Simulation summary

| formula | system | theory | remark | percolation barrier for migration, referenced to the deepest site, charge +1 [eV] |
|---|---|---|---|---|
| H at an interstitial site in amorphous InGaZnO<sub>4</sub> formed by cooling at 270 K/ps | 168-atom sample no. 1 | HSE06 | a learned potential made the glass; the activation energy is too high, to judge by measurements | 1.45 |